Calculated properties

otherwise H-covered Si(110), band of the bend of SiH bonded to three Si (the higher in wavenumber of 2 such; 2 modes per cell) at the reacting site after the step Ge2H6(g) → GeH3* + GeH3* (at two bonded surface atoms (bare Si and bare Ge)), 1.3 nm² cell | r2SCAN+rVV10 (remark: the product may have lower forms) | harmonic wavenumber of the band's lowest mode 654 cm-1 | harmonic wavenumber of the band's highest mode 659 cm-1
Ge–O bond cleavage in Ge(OH)₃-OSiH₃ (a cluster model of SiGe oxide) by HF in aqueous solution, no further explicit waters, etchant at 1 mol/L, an alternative to the lowest path found, associative path | r2SCAN-D4/SMD//B3LYP-D4 (remark: this method missed its lab check) | Gibbs energy barrier at 25 °C (largest rise from the reactants or any minimum reached first) 75.0 kJ/mol
cluster of 3 Fe atoms on a single layer of 1T-HfS₂, lowest heaped or upright form | r2SCAN+rVV10 (remark: the heaped form may be barely stable, or a saddle) | shortest Fe-Fe distance within the cluster 2.23 Å | shortest distance to a surface S atom 2.22 Å | net Bader charge on the cluster 0.99 e | net Hirshfeld spin moment on the cluster 8.8 μB | adhesion energy against the free cluster frozen in this shape (positive if bound) 3.66 eV
reaction Ta((CH3)3CN)(HN(CH3)2)(NH2)* → Ta((CH3)3CN)(NH2)* + HN(CH3)2* on N-terminated ε-TaN(10-11) | harmonic transition-state theory on optB88-vdW//rev-vdW-DF2 (remark: the same calculation in rev-vdW-DF2 missed its lab check on barriers; the saddle is mainly another motion than the bond's breaking) | log10 of the forward rate constant in s⁻¹ (200 °C) -0.9 | log10 of the forward rate constant in s⁻¹ (300 °C) 1.8 | log10 of the forward rate constant in s⁻¹ (400 °C) 3.6 | log10 of the backward rate constant in s⁻¹ (300 °C, per site at unit coverages) -2.9
the gas-phase protolysis Ti(CH3O)F3 + CH3OH → Ti(CH3O)2F2 + HF | ωB97M-V//ωB97X-D3(BJ) (remark: this method missed its lab check on activation energies; the saddle lies below the separated products) | activation enthalpy at 298 K (from separated reactants, singlet path) 18.3 kJ/mol
gas-phase protolysis Pt(CH3)3Cp + HBr → Pt(CH3)2CpBr + CH4 | PW6B95-D3(BJ)//ωB97X-D3(BJ) (remark: the same calculation in ωB97M-V missed its lab check on activation energies) | transition-state enthalpy at 298 K (relative to the separated reactants, singlet path, step 1 of 2) 93.5 kJ/mol
amorphous Ta3N5, reaction Ta-N + H2 → Ta-H + H-N of one molecule with one Ta-N bond, at one 2.15 Å bond picked as typical, with the attacked Ta bonded to 6 N, and the leaving N to 4 Ta at angles of 77°, 103° and 163° to the bond | r2SCAN+rVV10 (remark: not checked against measurements; a learned potential made the glass; other bonds change too; the search is unsure in glasses with a metal) | energy of the molecule beside the bond before it reacts (relative to the free gas and the empty glass) 1.62 eV
F adsorbed on clean Rh(100), coverage 20.9 nm⁻², 1.15 nm² cell | rev-vdW-DF2//r2SCAN+rVV10 (remark: a rebuilt layer, which a real surface needn't reach; its electronic state is in doubt; r2SCAN+rVV10 missed its lab check on level shifts; r2SCAN+rVV10's magnetism here may be an artefact) | work function 8.41 eV | change in work function from the unmodified surface 3.03 eV
formation of C5H5* and SiI₃* from cyclo[CH(SiI₃)CHCHCHCH]* on silicon-terminated HfSi(210) (axis convention b < c < a) | rev-vdW-DF2 (remark: it probably has a faster way to split; further bonds break past the saddle) | Si-C distance in the transition state (breaking bond) 2.66 Å | magnitude of the transition state's imaginary frequency (rigid slab) 154 cm-1 | net Bader charge on the adsorbate in the transition state -1.22 e | zero-point correction to the forward barrier -0.04 eV
amorphous indium gallium oxide with an atomic In:Ga ratio of 3:1, In atom (bonded to 6 O; 3.61 Å from the defect) at interstitial H (charge -1; as a hydroxyl; nearest metals Ga at 2.3 Å, In at 2.4 Å, Ga at 2.6 Å, In at 2.6 Å and In at 3.4 Å) | r²SCAN (remark: such values missed their lab check, which had only other elements; a learned potential made the glass; it may ionize in a larger cell; metals trap two of the electrons, and in HSE06 such forms are almost never as stable as charge +1; the sign means little, as η is near 1) | quadrupole coupling C_Q of ¹¹⁵In 188 MHz | field-gradient asymmetry η 0.95
Al(CH₃)Cl adsorbed on the Al/Cu-terminated (101) surface of θ-CuAl₂ | RPBE//rev-vdW-DF2 (remark: the same calculation in rev-vdW-DF2 missed its lab check) | formation energy (against Al(s), CH4(g), HCl(g) and H2(g)) -0.77 eV
gas-phase ion-pair formation e⁻ + BCl2(hmds) → BCl(hmds)⁺ + Cl⁻ + e⁻, hmds: bis(trimethylsilyl)amido | B2GP-PLYP-D3(BJ)//ωB97X-D3(BJ) (remark: not checked against measurements) | thermochemical threshold energy at 0 K 6.68 eV
HCOOH adsorbate on hydroxylated rutile SnO₂(110) with surface densities of 4.7 nm⁻² terminal OH and 4.7 nm⁻² bridging OH, coverage 0.78 per nm², intact | r2SCAN+rVV10 | net Bader charge on the adsorbate -0.03 e | vacuum level shift on adsorption -0.11 eV
bilayer of GaSe-type In2SeTe (Se-In-In-Te from the bottom) in AbbA BaaB stacking, sites lettered from the bottom, anions in capitals | HSE06 on r2SCAN+rVV10 geometries (remark: not checked against measurements) | valence band maximum relative to the vacuum above (at 0.15 of the way from Γ to K) -5.571 eV | share of the valence band maximum on layer 1 from the bottom 60 % | share of the valence band maximum on layer 2 from the bottom 40 % | conduction band minimum relative to the vacuum above (at Γ) -4.030 eV | share of the conduction band minimum on layer 1 from the bottom 36 % | share of the conduction band minimum on layer 2 from the bottom 64 %
regular Si-Si bond with added H and F near the interface of SiO2 on Si(001) (model 3), 1.6 Å into the Si from interface 1 | HISS (remark: one site in one model; its depth differs with its charge; not checked against measurements) | binding energy (positive if bound) relative to a free H atom and a free F atom (charge 0 before and after) 6.89 eV | binding energy (positive if bound) relative to a free H atom and a free F atom (Fermi level at the VBM of Si) 6.89 eV | binding energy (positive if bound) relative to a free H atom and a free F atom (Fermi level at mid-gap of Si) 6.89 eV | binding energy (positive if bound) relative to a free H atom and a free F atom (Fermi level at the CBM of Si) 6.89 eV
zirconium monocarbide (Fm3̄m), bound B–vacancy pair, with the vacancy on the C site,, B next to 6 Zr, including the vacancy's formation, B taken from B2H6 with release of H2, removed C referred to the pure element | r²SCAN (remark: not checked against measurements) | solution energy (without zero-point energy) 1.41 eV | solution energy (with zero-point energy) 1.07 eV
VN (P-6m2), Os migration by the interstitial mechanism | optB86b-vdW on r2SCAN geometries (remark: not checked against measurements) | migration barrier (within the (001) plane) 1.42 eV | migration barrier (in all three dimensions) 1.50 eV | solution energy at the highest saddle (against bulk Os) 14.23 eV | energy of the true interstitial above the lowest form, where it takes a host atom's site 1.14 eV | migration barrier as a true interstitial, never resting on a host atom's site 0.67 eV
Br adsorbed on clean Ir(100), coverage 0.9 nm⁻², reaction Br(g) → Br(surface), 1.18 nm² cell | r2SCAN+rVV10 (remark: this method missed its lab check) | mean reaction energy (from zero up to this coverage) -3.52 eV
amorphous In-Ga-Zn-O (In:Ga:Zn = 5:1:3), O atom (bonded to 3 In and 1 Zn; 3.45 Å from the defect) at interstitial H (charge -1; as a hydroxyl; nearest metals Ga at 2.3 Å, Zn at 2.4 Å, In at 2.7 Å, Zn at 2.8 Å and In at 2.9 Å) | r²SCAN (remark: such values missed their lab check; a learned potential made the glass; it may ionize in a larger cell; metals trap two of the electrons, and in HSE06 such forms are almost never as stable as charge +1; includes a lasting rearrangement of the glass; the sign means little, as η is near 1) | quadrupole coupling C_Q of ¹⁷O 2.54 MHz | field-gradient asymmetry η 0.96
Co(CH₃N(CH₂)CH₂CH₂N(CH₃)CH₃)* dissociating to Co* + CH₃N(CH₂)CH₂CH₂N(CH₃)CH₃* on CoSi₂(110) terminated by both Co and Si | RPBE//rev-vdW-DF2 (remark: this method puts whole depositions too far uphill) | reaction energy (each species adsorbed separately) -0.62 eV
the fifth transition state in the aqueous cleavage of the Si-N bond of Si(NH2)3-N(SiH3)2 (a cluster model of silicon nitride) by water (helped by H3PO4), 3 further explicit waters, etchant at 1 mol/L, associative path; at this point: H transfer | ωB97M-V/SMD//B3LYP-D4 | Si-N Wiberg bond order (bond to the leaving group) 0.64
reaction 13/3 Ni2Al3(s) + Ni(dmap)2(g) → 2/3 Al2O3(s) + 29/3 NiAl(s) + 2 AlN(s) + 4 C(s) + 6 CH4(g), dmap: 1-dimethylamino-2-propoxide | RPBE//rev-vdW-DF2 (remark: this method missed its lab check, putting depositions too far uphill) | electronic reaction energy -14.55 eV | reaction free energy with each gas at 1 bar (200 °C) -18.40 eV | reaction free energy with each gas at 1 bar (300 °C) -19.07 eV | reaction free energy with each gas at 1 bar (400 °C) -19.74 eV
β-Si₃N₄(101̄0) with 4.5 NH₂/nm² and 4.5 NH/nm², band of the free N-H stretch of hydrogen-bonded NH2 bonded to Hf and Si (one mode per cell) at the reacting site after the step N-H* + HfCl4 → N-HfCl3* + HCl, 1.3 nm² cell | rev-vdW-DF2 (remark: such values missed their lab check in r2SCAN+rVV10; the product may have lower forms) | harmonic wavenumber 3369 cm-1
surface reaction MoO₂F₂_ads → MoOF₂_ads + O_ads on Mo(110) with 10.7 × 10¹⁴ cm⁻² of preadsorbed CO, 1.12 nm² cell | harmonic transition-state theory on rev-vdW-DF2 (remark: this method missed its lab check on clean surfaces' barriers; the layer rearranges into a higher form than its reference, and a lower one may exist; any barrier to entering the layer is left out; may be too fast, as any rise to the separated fragments isn't counted) | log10 of the reaction probability per collision from the gas (300 °C, if the layer doesn't block it) 0.0